| compound | symmetry | case | method | result |
|---|---|---|---|---|
| La2PtGe3 | Pmm2 | point defect Ba(La) (next to 10 Ge and 2 Pt), substituted fraction x = 1/8 | PBEsol | electronic density of states near the Fermi level (within about 0.4 eV) 0.474 states/eV per atom |
| 1T-TiTe2 | P-3m1 | point defect In(Ti), substituted fraction x = 1/9 | OFR2 | electronic density of states near the Fermi level (within about 0.4 eV) 0.482 states/eV per atom |
| LaScNi4 | P6/mmm | - | PBEsol | electronic density of states near the Fermi level (within about 0.4 eV) 0.890 states/eV per atom; spin polarization around the Fermi energy -1.38 %; maximum spin magnetic moment on a single atom 0.064 Bohr magnetons |
| BaCu2GaSe4 | I-42m | neutral Ga-on-Cu antisite, 32-atom cell | r2SCAN+D3(BJ)-ATM | electronic density of states near the Fermi level (within about 0.4 eV) 0.246 states/eV per atom |
| SrPd3CuB | P6/mmm | neutral B vacancy, 36-atom cell | HSE12s | electronic density of states near the Fermi level (within about 0.4 eV) 0.227 states/eV per atom |
| SrNiGe3 | I4mm | - | SG4 | electronic density of states near the Fermi level (within about 0.4 eV) 0.339 states/eV per atom |
| Mo2GaC MAX phase | P63/mmc | Ag substituting for Mo, 25% Ag | r2SCAN | electronic density of states near the Fermi level (within about 0.4 eV) 0.568 states/eV per atom |
| Ru3CoAgAl5 | Cm | Ir substituting for Ru (next to 1 Ag, 7 Al, 2 Co and 4 Ru), 1 in 9 | PBEsol | electronic density of states near the Fermi level (within about 0.4 eV) 0.537 states/eV per atom; spin polarization around the Fermi energy -32.37 %; net spin magnetic moment per cell 6.657 Bohr magnetons; maximum spin magnetic moment on a single atom 1.752 Bohr magnetons |